First-principles data

## Ru diffusion along the coincidence interface of Cu(111) with two sheets of graphene, coincidence lattice of 12:13 surface meshes, azimuthal rotation 16.1°, graphene strained by -1.5% and -1.5%
rev-vdW-DF2 results
remark: the same calculation in r2SCAN missed its lab check; an idealized interface
relative energy of substitutional Ru, referenced to the most stable Ru state there: 0.00 eV
energy of the Ru–vacancy pair on the Cu lattice sites above the Ru ground-state configuration there: 0.77 eV
Ru interstitial(cy) energy relative to the Ru ground-state configuration there: 0.86 eV